First-principles data

DFT-PBEsol predicts that In2Al3As2Sb3 (space group Imm2) has a bulk modulus of 55 GPa.